{"compound": "La2O(CN2)2", "space_group": "C2/c", "system": "free carriers (electrons)", "method": "r2SCAN + spin-orbit coupling", "Seebeck coefficient S at room temperature and doping concentration 1e+18 cm⁻³ [uV/K]": -620, "Seebeck coefficient S at room temperature and doping concentration 1e+19 cm⁻³ [uV/K]": -423, "Seebeck coefficient S at room temperature and doping concentration 1e+20 cm⁻³ [uV/K]": -233, "Seebeck coefficient S at room temperature and doping concentration 1e+21 cm⁻³ [uV/K]": -85}
{"compound": "Na2[B(OH)4]Cl", "space_group": "P4/nmm", "system": "holes", "method": "r2SCAN + spin-orbit coupling", "remark": "The holes are so heavy that they may hop rather than move in bands, which the calculation assumes", "Seebeck coefficient S at room temperature and doping concentration 1e+18 cm⁻³ [uV/K]": 731, "Seebeck coefficient S at room temperature and doping concentration 1e+19 cm⁻³ [uV/K]": 533, "Seebeck coefficient S at room temperature and doping concentration 1e+20 cm⁻³ [uV/K]": 336, "Seebeck coefficient S at room temperature and doping concentration 1e+21 cm⁻³ [uV/K]": 146}
{"compound": "Y2ScN3", "space_group": "P-3m1", "system": "holes in the valence band", "method": "r2SCAN + spin-orbit coupling", "remark": "The undoped crystal's own electrons and holes change the coefficient by 10 μV/K or more up to 10¹⁹ per cm³ at 600 K and up to 10¹⁹ at 900 K, and the second set's often at heavier doping and lower temperature too. Those values, of which some even have their sign reversed, hang on the gap, and on giving electrons and holes the same relaxation time. r2SCAN usually makes a gap too narrow. HSE06 gives these bands a gap of 0.98 eV", "Seebeck coefficient S at room temperature and doping concentration 1e+18 cm⁻³ [uV/K]": 485, "Seebeck coefficient S at room temperature and doping concentration 1e+19 cm⁻³ [uV/K]": 296, "Seebeck coefficient S at room temperature and doping concentration 1e+20 cm⁻³ [uV/K]": 140, "Seebeck coefficient S at room temperature and doping concentration 1e+21 cm⁻³ [uV/K]": 42}
{"compound": "C11H16N2O6Zn", "space_group": "P1", "system": "free carriers (electrons)", "method": "HSE06 + spin-orbit coupling", "remark": "The electrons are so heavy that they may hop rather than move in bands, which the calculation assumes", "Seebeck coefficient S at room temperature and doping concentration 1e+18 cm⁻³ [uV/K]": -729, "Seebeck coefficient S at room temperature and doping concentration 1e+19 cm⁻³ [uV/K]": -530, "Seebeck coefficient S at room temperature and doping concentration 1e+20 cm⁻³ [uV/K]": -332, "Seebeck coefficient S at room temperature and doping concentration 1e+21 cm⁻³ [uV/K]": -129}
{"compound": "HfZr2Ni4Sb4", "space_group": "I-42m", "system": "free carriers (electrons)", "method": "HSE06 + spin-orbit coupling", "Seebeck coefficient S at room temperature and doping concentration 1e+18 cm⁻³ [uV/K]": -524, "Seebeck coefficient S at room temperature and doping concentration 1e+19 cm⁻³ [uV/K]": -330, "Seebeck coefficient S at room temperature and doping concentration 1e+20 cm⁻³ [uV/K]": -161, "Seebeck coefficient S at room temperature and doping concentration 1e+21 cm⁻³ [uV/K]": -46}
{"compound": "Ga4As3N", "space_group": "P-43m", "system": "electrons", "method": "HSE06 + spin-orbit coupling", "Seebeck coefficient S at room temperature and doping concentration 1e+18 cm⁻³ [uV/K]": -14, "Seebeck coefficient S at room temperature and doping concentration 1e+19 cm⁻³ [uV/K]": -48, "Seebeck coefficient S at room temperature and doping concentration 1e+20 cm⁻³ [uV/K]": -35}
{"compound": "Y(NH3)(BH4)3", "space_group": "Cmc21", "system": "free carriers (electrons)", "method": "HSE06 + spin-orbit coupling", "Seebeck coefficient S at room temperature and doping concentration 1e+18 cm⁻³ [uV/K]": -557, "Seebeck coefficient S at room temperature and doping concentration 1e+19 cm⁻³ [uV/K]": -360, "Seebeck coefficient S at room temperature and doping concentration 1e+20 cm⁻³ [uV/K]": -174, "Seebeck coefficient S at room temperature and doping concentration 1e+21 cm⁻³ [uV/K]": -32}
{"compound": "LaPdP", "space_group": "P63/mmc", "system": "free carriers (electrons)", "method": "HSE06 + spin-orbit coupling", "Seebeck coefficient S at room temperature and doping concentration 1e+18 cm⁻³ [uV/K]": -7, "Seebeck coefficient S at room temperature and doping concentration 1e+19 cm⁻³ [uV/K]": -7, "Seebeck coefficient S at room temperature and doping concentration 1e+20 cm⁻³ [uV/K]": -8, "Seebeck coefficient S at room temperature and doping concentration 1e+21 cm⁻³ [uV/K]": -13}
{"compound": "layered antiperovskite Li7O2Br3", "space_group": "I4/mmm", "system": "holes", "method": "r2SCAN + spin-orbit coupling", "Seebeck coefficient S at room temperature and doping concentration 1e+18 cm⁻³ [uV/K]": 704, "Seebeck coefficient S at room temperature and doping concentration 1e+19 cm⁻³ [uV/K]": 506, "Seebeck coefficient S at room temperature and doping concentration 1e+20 cm⁻³ [uV/K]": 309, "Seebeck coefficient S at room temperature and doping concentration 1e+21 cm⁻³ [uV/K]": 132}
{"compound": "Ag3(SO4)F", "space_group": "P-43m", "system": "electrons", "method": "r2SCAN + spin-orbit coupling", "Seebeck coefficient S at room temperature and doping concentration 1e+18 cm⁻³ [uV/K]": -386, "Seebeck coefficient S at room temperature and doping concentration 1e+19 cm⁻³ [uV/K]": -197, "Seebeck coefficient S at room temperature and doping concentration 1e+20 cm⁻³ [uV/K]": -60}
{"compound": "vacancy-ordered double perovskite Cs2TeBr6", "system": "holes in the valence band", "method": "r2SCAN + spin-orbit coupling", "Seebeck coefficient S at room temperature and doping concentration 1e+18 cm⁻³ [uV/K]": 703, "Seebeck coefficient S at room temperature and doping concentration 1e+19 cm⁻³ [uV/K]": 504, "Seebeck coefficient S at room temperature and doping concentration 1e+20 cm⁻³ [uV/K]": 305, "Seebeck coefficient S at room temperature and doping concentration 1e+21 cm⁻³ [uV/K]": 100}
{"compound": "Y4Hf3O12", "space_group": "P-1", "system": "holes in the valence band", "method": "r2SCAN + spin-orbit coupling", "remark": "The holes are so heavy that they may hop rather than move in bands, which the calculation assumes", "Seebeck coefficient S at room temperature and doping concentration 1e+18 cm⁻³ [uV/K]": 753, "Seebeck coefficient S at room temperature and doping concentration 1e+19 cm⁻³ [uV/K]": 554, "Seebeck coefficient S at room temperature and doping concentration 1e+20 cm⁻³ [uV/K]": 356, "Seebeck coefficient S at room temperature and doping concentration 1e+21 cm⁻³ [uV/K]": 162}
{"compound": "MgO", "space_group": "Fm-3m", "system": "holes", "method": "r2SCAN + spin-orbit coupling", "Seebeck coefficient S at room temperature and doping concentration 1e+18 cm⁻³ [uV/K]": 698, "Seebeck coefficient S at room temperature and doping concentration 1e+19 cm⁻³ [uV/K]": 500, "Seebeck coefficient S at room temperature and doping concentration 1e+20 cm⁻³ [uV/K]": 306, "Seebeck coefficient S at room temperature and doping concentration 1e+21 cm⁻³ [uV/K]": 135}
{"compound": "N2O4", "space_group": "P-1", "system": "holes in the valence band", "method": "r2SCAN + spin-orbit coupling", "Seebeck coefficient S at room temperature and doping concentration 1e+18 cm⁻³ [uV/K]": 698, "Seebeck coefficient S at room temperature and doping concentration 1e+19 cm⁻³ [uV/K]": 500, "Seebeck coefficient S at room temperature and doping concentration 1e+20 cm⁻³ [uV/K]": 303, "Seebeck coefficient S at room temperature and doping concentration 1e+21 cm⁻³ [uV/K]": 117}
{"compound": "Sr2BiScO6", "space_group": "P21/c", "system": "free carriers (electrons)", "method": "r2SCAN + spin-orbit coupling", "Seebeck coefficient S at room temperature and doping concentration 1e+18 cm⁻³ [uV/K]": -504, "Seebeck coefficient S at room temperature and doping concentration 1e+19 cm⁻³ [uV/K]": -312, "Seebeck coefficient S at room temperature and doping concentration 1e+20 cm⁻³ [uV/K]": -150, "Seebeck coefficient S at room temperature and doping concentration 1e+21 cm⁻³ [uV/K]": -46}
{"compound": "Bi3O3S", "space_group": "R-3", "system": "free carriers (electrons)", "method": "HSE06 + spin-orbit coupling", "Seebeck coefficient S at room temperature and doping concentration 1e+18 cm⁻³ [uV/K]": 0, "Seebeck coefficient S at room temperature and doping concentration 1e+19 cm⁻³ [uV/K]": -1, "Seebeck coefficient S at room temperature and doping concentration 1e+20 cm⁻³ [uV/K]": -4, "Seebeck coefficient S at room temperature and doping concentration 1e+21 cm⁻³ [uV/K]": -19}
{"compound": "Ca3Ga2P4", "space_group": "C2/c", "system": "free carriers (electrons)", "method": "HSE06 + spin-orbit coupling", "Seebeck coefficient S at room temperature and doping concentration 1e+18 cm⁻³ [uV/K]": -489, "Seebeck coefficient S at room temperature and doping concentration 1e+19 cm⁻³ [uV/K]": -300, "Seebeck coefficient S at room temperature and doping concentration 1e+20 cm⁻³ [uV/K]": -170, "Seebeck coefficient S at room temperature and doping concentration 1e+21 cm⁻³ [uV/K]": -93}
{"compound": "Sr2P2O7", "space_group": "Pnma", "system": "holes in the valence band", "method": "r2SCAN + spin-orbit coupling", "Seebeck coefficient S at room temperature and doping concentration 1e+18 cm⁻³ [uV/K]": 662, "Seebeck coefficient S at room temperature and doping concentration 1e+19 cm⁻³ [uV/K]": 464, "Seebeck coefficient S at room temperature and doping concentration 1e+20 cm⁻³ [uV/K]": 266, "Seebeck coefficient S at room temperature and doping concentration 1e+21 cm⁻³ [uV/K]": 78}
{"compound": "Ag2ZnSiO4", "space_group": "Pc", "system": "free carriers (electrons)", "method": "HSE06 + spin-orbit coupling", "Seebeck coefficient S at room temperature and doping concentration 1e+18 cm⁻³ [uV/K]": -365, "Seebeck coefficient S at room temperature and doping concentration 1e+19 cm⁻³ [uV/K]": -178, "Seebeck coefficient S at room temperature and doping concentration 1e+20 cm⁻³ [uV/K]": -52}
{"compound": "BN", "space_group": "Fmm2", "system": "holes in the valence band", "method": "r2SCAN + spin-orbit coupling", "Seebeck coefficient S at room temperature and doping concentration 1e+18 cm⁻³ [uV/K]": 560, "Seebeck coefficient S at room temperature and doping concentration 1e+19 cm⁻³ [uV/K]": 363, "Seebeck coefficient S at room temperature and doping concentration 1e+20 cm⁻³ [uV/K]": 178, "Seebeck coefficient S at room temperature and doping concentration 1e+21 cm⁻³ [uV/K]": 56}
{"compound": "BaH2TeO2F4", "space_group": "Pmn21", "system": "holes in the valence band", "method": "HSE06 + spin-orbit coupling", "remark": "The holes are so heavy that they may hop rather than move in bands, which the calculation assumes", "Seebeck coefficient S at room temperature and doping concentration 1e+18 cm⁻³ [uV/K]": 819, "Seebeck coefficient S at room temperature and doping concentration 1e+19 cm⁻³ [uV/K]": 621, "Seebeck coefficient S at room temperature and doping concentration 1e+20 cm⁻³ [uV/K]": 423, "Seebeck coefficient S at room temperature and doping concentration 1e+21 cm⁻³ [uV/K]": 225}
{"compound": "BaCu2P2S6", "space_group": "P-1", "system": "holes in the valence band", "method": "r2SCAN + spin-orbit coupling", "Seebeck coefficient S at room temperature and doping concentration 1e+18 cm⁻³ [uV/K]": 657, "Seebeck coefficient S at room temperature and doping concentration 1e+19 cm⁻³ [uV/K]": 460, "Seebeck coefficient S at room temperature and doping concentration 1e+20 cm⁻³ [uV/K]": 272, "Seebeck coefficient S at room temperature and doping concentration 1e+21 cm⁻³ [uV/K]": 105}
{"compound": "Sr2SiO4", "space_group": "Fddd", "system": "holes in the valence band", "method": "HSE06 + spin-orbit coupling", "Seebeck coefficient S at room temperature and doping concentration 1e+18 cm⁻³ [uV/K]": 696, "Seebeck coefficient S at room temperature and doping concentration 1e+19 cm⁻³ [uV/K]": 498, "Seebeck coefficient S at room temperature and doping concentration 1e+20 cm⁻³ [uV/K]": 304, "Seebeck coefficient S at room temperature and doping concentration 1e+21 cm⁻³ [uV/K]": 126}
{"compound": "columbite MgNb2O6", "system": "holes in the valence band", "method": "HSE06 + spin-orbit coupling", "Seebeck coefficient S at room temperature and doping concentration 1e+18 cm⁻³ [uV/K]": 734, "Seebeck coefficient S at room temperature and doping concentration 1e+19 cm⁻³ [uV/K]": 536, "Seebeck coefficient S at room temperature and doping concentration 1e+20 cm⁻³ [uV/K]": 342, "Seebeck coefficient S at room temperature and doping concentration 1e+21 cm⁻³ [uV/K]": 168}
{"compound": "Sc2S3", "space_group": "P-1", "system": "free carriers (electrons)", "method": "r2SCAN + spin-orbit coupling", "Seebeck coefficient S at room temperature and doping concentration 1e+18 cm⁻³ [uV/K]": -645, "Seebeck coefficient S at room temperature and doping concentration 1e+19 cm⁻³ [uV/K]": -447, "Seebeck coefficient S at room temperature and doping concentration 1e+20 cm⁻³ [uV/K]": -250, "Seebeck coefficient S at room temperature and doping concentration 1e+21 cm⁻³ [uV/K]": -62}
{"compound": "NaCl·2H2O", "space_group": "P21/c", "system": "holes in the valence band", "method": "HSE06 + spin-orbit coupling", "remark": "The holes are so heavy that they may hop rather than move in bands, which the calculation assumes", "Seebeck coefficient S at room temperature and doping concentration 1e+18 cm⁻³ [uV/K]": 792, "Seebeck coefficient S at room temperature and doping concentration 1e+19 cm⁻³ [uV/K]": 594, "Seebeck coefficient S at room temperature and doping concentration 1e+20 cm⁻³ [uV/K]": 395, "Seebeck coefficient S at room temperature and doping concentration 1e+21 cm⁻³ [uV/K]": 196}
{"compound": "HgZn3Se4", "space_group": "Pmn21", "system": "holes in the valence band", "method": "r2SCAN + spin-orbit coupling", "Seebeck coefficient S at room temperature and doping concentration 1e+18 cm⁻³ [uV/K]": 450, "Seebeck coefficient S at room temperature and doping concentration 1e+19 cm⁻³ [uV/K]": 265, "Seebeck coefficient S at room temperature and doping concentration 1e+20 cm⁻³ [uV/K]": 128, "Seebeck coefficient S at room temperature and doping concentration 1e+21 cm⁻³ [uV/K]": 43}
{"compound": "BeAl2SiN4", "space_group": "I-42m", "system": "holes in the valence band", "method": "HSE06 + spin-orbit coupling", "Seebeck coefficient S at room temperature and doping concentration 1e+18 cm⁻³ [uV/K]": 735, "Seebeck coefficient S at room temperature and doping concentration 1e+19 cm⁻³ [uV/K]": 537, "Seebeck coefficient S at room temperature and doping concentration 1e+20 cm⁻³ [uV/K]": 339, "Seebeck coefficient S at room temperature and doping concentration 1e+21 cm⁻³ [uV/K]": 152}
{"compound": "ScTaIr2Sb2", "space_group": "Pmn21", "system": "free carriers (electrons)", "method": "r2SCAN + spin-orbit coupling", "remark": "The undoped crystal's own electrons and holes change the coefficient by 10 μV/K or more up to 10¹⁹ per cm³ at 900 K, and the second set's often at heavier doping and lower temperature too. Those values hang on the gap, and on giving electrons and holes the same relaxation time. HSE06 gives these bands a gap of 1.12 eV", "Seebeck coefficient S at room temperature and doping concentration 1e+18 cm⁻³ [uV/K]": -434, "Seebeck coefficient S at room temperature and doping concentration 1e+19 cm⁻³ [uV/K]": -241, "Seebeck coefficient S at room temperature and doping concentration 1e+20 cm⁻³ [uV/K]": -94, "Seebeck coefficient S at room temperature and doping concentration 1e+21 cm⁻³ [uV/K]": -34}
{"compound": "Ba2Bi2O7", "space_group": "Imma", "system": "free carriers (electrons)", "method": "r2SCAN + spin-orbit coupling", "remark": "The undoped crystal's own electrons and holes change the coefficient by 10 μV/K or more up to 10¹⁸ per cm³ at 600 K and up to 10¹⁹ at 900 K, and the second set's often at heavier doping and lower temperature too. Those values hang on the gap, and on giving electrons and holes the same relaxation time. r2SCAN usually makes a gap too narrow. HSE06 gives these bands a gap of 1.47 eV", "Seebeck coefficient S at room temperature and doping concentration 1e+18 cm⁻³ [uV/K]": -355, "Seebeck coefficient S at room temperature and doping concentration 1e+19 cm⁻³ [uV/K]": -170, "Seebeck coefficient S at room temperature and doping concentration 1e+20 cm⁻³ [uV/K]": -50}
{"compound": "chalcopyrite Ga2AsP", "space_group": "I-42d", "system": "holes in the valence band", "method": "r2SCAN + spin-orbit coupling", "Seebeck coefficient S at room temperature and doping concentration 1e+18 cm⁻³ [uV/K]": 460, "Seebeck coefficient S at room temperature and doping concentration 1e+19 cm⁻³ [uV/K]": 269, "Seebeck coefficient S at room temperature and doping concentration 1e+20 cm⁻³ [uV/K]": 118, "Seebeck coefficient S at room temperature and doping concentration 1e+21 cm⁻³ [uV/K]": 41}
{"compound": "Zn3In2Te6", "space_group": "R3", "system": "holes in the valence band", "method": "r2SCAN + spin-orbit coupling", "remark": "The undoped crystal's own electrons and holes change the coefficient by 10 μV/K or more up to 10¹⁸ per cm³ at 900 K, and the second set's often at heavier doping and lower temperature too. Those values hang on the gap, and on giving electrons and holes the same relaxation time. r2SCAN usually makes a gap too narrow. HSE06 gives these bands a gap of 1.25 eV", "Seebeck coefficient S at room temperature and doping concentration 1e+18 cm⁻³ [uV/K]": 482, "Seebeck coefficient S at room temperature and doping concentration 1e+19 cm⁻³ [uV/K]": 288, "Seebeck coefficient S at room temperature and doping concentration 1e+20 cm⁻³ [uV/K]": 117, "Seebeck coefficient S at room temperature and doping concentration 1e+21 cm⁻³ [uV/K]": 29}